Nb3Mo (Fm-3m) was studied in optB86b-vdW, where its DOS within ~0.4 eV of EF equals 1.118 states/eV per atom.